crystal  symmetry  functional  remark  result
Ti3SSe5  P3m1  r2SCAN+rVV10  -  density of states within about 0.2 eV of the Fermi level 0.232 states/eV per atom; shear modulus (Hill average) 25.67 GPa; Young's modulus (Hill average) 62.53 GPa; elastic constant C11 124.4 GPa; elastic constant C12 27.93 GPa; elastic constant C13 11.62 GPa
Ca2CoPt3  R-3m  DFT (r2SCAN)  not the ground state; without LO-TO splitting  highest zone-center phonon frequency 248 cm-1